DFT results

## adsorbate-free Ru(0001), surface Ru atom (bonded to 9 Ru, and to O of the adsorbate; 0.1 Å above the adsorbate-free surface's top heavy atom) beside intact adsorbed SiMe3(OEt), surface coverage 0.99 nm⁻²
r2SCAN ΔSCF on r2SCAN+rVV10 geometries results
remark: its lab check passed, but had no case like this; at best metastable, as a reacted form is lower
Ru 3d5/2 BE (vs. E_F, one-point calibration to experiment): 279.75 eV
XPS chemical shift of Ru 3d5/2 from the substrate component: -0.25 eV
Ru 3d5/2 initial-state shift vs. the substrate line: -0.17 eV
Ru 3d5/2 XPS shift due to final-state effects, measured from the substrate's own peak: -0.08 eV